{"compound": "gas-phase ion-pair formation e⁻ + TiCl3(dmp) → TiCl3⁻ + dmp⁺ (rearranged) + e⁻", "system": "dmp: 3-dimethylaminopropyl", "method": "PBE0-D3(BJ)//ωB97X-D3(BJ)", "remark": "not checked against measurements", "thermochemical threshold energy at 0 K [eV]": 5.67}
{"compound": "gas-phase ion-pair formation e⁻ + Si(GeH3)(NMe2)3 → Si(NMe2)3⁺ + GeH3⁻ + e⁻", "method": "ωB97M-V//ωB97X-D3(BJ)", "remark": "not checked against measurements", "thermochemical threshold energy at 0 K [eV]": 6.40}
{"compound": "the gas-phase dissociative ionization e⁻ + MgPhCl → MgPh + Cl⁺ + 2 e⁻", "method": "ωB97M-V//ωB97X-D3(BJ)", "remark": "not checked against measurements", "thermochemical threshold energy at 0 K [eV]": 17.89}
{"compound": "the gas-phase dissociative ionization e⁻ + La(vinyl)3 → La(vinyl)2⁺ + C2H3 + 2 e⁻", "method": "CCSD(T)//ωB97X-D3(BJ)", "remark": "not checked against measurements", "thermochemical threshold energy at 0 K [eV]": 8.17}
{"compound": "Cr(CO)4⁺ + PH3 + 2e⁻ channel in electron ionization of gas-phase Cr(CO)4(PH3)", "method": "ωB97M-V//ωB97X-D3(BJ)", "remark": "not checked against measurements; far from the other functionals; a ground state's spin is unsure", "thermochemical threshold energy at 0 K [eV]": 7.53}
{"compound": "gas-phase dissociative ionization e⁻ + P(NMe2) → P + NMe2⁺ (rearranged) + 2 e⁻", "method": "r2SCAN-D4//ωB97X-D3(BJ)", "remark": "not checked against measurements", "thermochemical threshold energy at 0 K [eV]": 8.66}
{"compound": "gas-phase dissociative ionization e⁻ + As(OH)(OiPr)2 → As(OiPr)2 + OH⁺ + 2 e⁻", "method": "B2GP-PLYP-D3(BJ)//ωB97X-D3(BJ)", "remark": "not checked against measurements", "thermochemical threshold energy at 0 K [eV]": 16.78}
{"compound": "gas-phase dissociative electron attachment e⁻ + PtMe3(NH2) → PtMe3⁻ + NH2", "method": "ωB97M-V//ωB97X-D3(BJ)", "remark": "not checked against measurements", "thermochemical threshold energy at 0 K [eV]": 0.54}
{"compound": "the gas-phase dissociative electron attachment e⁻ + SbH(tBu)2 → SbH(tBu)⁻ + tBu", "method": "r2SCAN-D4//ωB97X-D3(BJ)", "remark": "not checked against measurements", "thermochemical threshold energy at 0 K [eV]": 0.55}
{"compound": "Nb(CH=CH2)Cl4 + e⁻ → NbCl4 + C2H3⁺ + 2e⁻ (gas phase, electron impact)", "method": "CCSD(T)//ωB97X-D3(BJ)", "remark": "not checked against measurements; some of this molecule's thresholds have a large triples correction", "thermochemical threshold energy at 0 K [eV]": 10.69}
{"compound": "the gas-phase ion-pair formation e⁻ + W(CO)4(py) → W(CO)4⁻ + pyridine⁺ + e⁻", "system": "py: pyridine", "method": "r2SCAN-D4//ωB97X-D3(BJ)", "remark": "not checked against measurements", "thermochemical threshold energy at 0 K [eV]": 8.48}
{"compound": "the gas-phase dissociative electron attachment e⁻ + TeCl(NEt2) → Te(NEt2)⁻ + Cl", "method": "ωB97M-V//ωB97X-D3(BJ)", "remark": "not checked against measurements", "thermochemical threshold energy at 0 K [eV]": 1.08}
{"compound": "gas-phase dissociative electron attachment e⁻ + MgCp(SiH3) → Mg(SiH3)⁻ + Cp", "method": "ωB97M-V//ωB97X-D3(BJ)", "remark": "not checked against measurements", "thermochemical threshold energy at 0 K [eV]": 2.38}
{"compound": "gas-phase dissociative electron attachment e⁻ + YEt2(NH2) → YEt2⁻ (rearranged) + NH2", "method": "PBE0-D3(BJ)//ωB97X-D3(BJ)", "remark": "not checked against measurements", "thermochemical threshold energy at 0 K [eV]": 3.41}
{"compound": "ReCl4⁻ + Cl dissociation channel of electron attachment to an isolated ReCl5 molecule", "method": "CCSD(T)//ωB97X-D3(BJ)", "remark": "not checked against measurements; a large triples correction", "thermochemical threshold energy at 0 K [eV]": -1.06}
{"compound": "gas-phase dissociative ionization e⁻ + InMe2(NC4H8) → InMe2⁺ + NC4H8 + 2 e⁻", "system": "ligand: pyrrolidino", "method": "CCSD(T)//ωB97X-D3(BJ)", "remark": "not checked against measurements", "thermochemical threshold energy at 0 K [eV]": 8.63}
{"compound": "gas-phase dissociative ionization e⁻ + MnCp2 → MnCp⁺ + Cp + 2 e⁻", "method": "CCSD(T)//ωB97X-D3(BJ)", "remark": "not checked against measurements; some of this molecule's thresholds have a large triples correction; a ground state's spin is unsure", "thermochemical threshold energy at 0 K [eV]": 9.85}
{"compound": "gas-phase dissociative electron attachment e⁻ + TaCl3(OiPr)2 → TaCl3(OiPr) + OiPr⁻", "method": "ωB97M-V//ωB97X-D3(BJ)", "remark": "not checked against measurements", "thermochemical threshold energy at 0 K [eV]": 2.55}
{"compound": "gas-phase dissociative ionization e⁻ + IrCp(vtms)(CO) → IrCp(CO) + SiMe3(vinyl)⁺ + 2 e⁻", "system": "vtms: vinyltrimethylsilane", "method": "r2SCAN-D4//ωB97X-D3(BJ)", "remark": "not checked against measurements; a ground state's spin is unsure", "thermochemical threshold energy at 0 K [eV]": 11.46}
{"compound": "gas-phase dissociative ionization e⁻ + Hf(NMe2)(OEt) → Hf(OEt) + NMe2⁺ (rearranged) + 2 e⁻", "method": "r2SCAN-D4//ωB97X-D3(BJ)", "remark": "not checked against measurements", "thermochemical threshold energy at 0 K [eV]": 9.59}
{"compound": "gas-phase dissociative ionization e⁻ + PdCpH → PdCp⁺ + H + 2 e⁻", "method": "CCSD(T)//ωB97X-D3(BJ)", "remark": "not checked against measurements", "thermochemical threshold energy at 0 K [eV]": 9.52}
{"compound": "the gas-phase dissociative ionization e⁻ + IrCp(CO)(thf) → Ir(CO)(thf) + Cp⁺ + 2 e⁻", "system": "thf: tetrahydrofuran", "method": "ωB97M-V//ωB97X-D3(BJ)", "remark": "not checked against measurements", "thermochemical threshold energy at 0 K [eV]": 11.20}
{"compound": "gas-phase dissociative ionization e⁻ + Me2S2 → SMe⁺ (rearranged) + SMe + 2 e⁻", "system": "parent molecule: dimethyl disulfide", "method": "CCSD(T)//ωB97X-D3(BJ)", "remark": "not checked against measurements", "thermochemical threshold energy at 0 K [eV]": 10.57}
{"compound": "gas-phase dissociative ionization e⁻ + Te(NH2)(NHtBu) → Te(NHtBu)⁺ + NH2 + 2 e⁻", "method": "r2SCAN-D4//ωB97X-D3(BJ)", "remark": "not checked against measurements; a ground state's spin is unsure", "thermochemical threshold energy at 0 K [eV]": 9.47}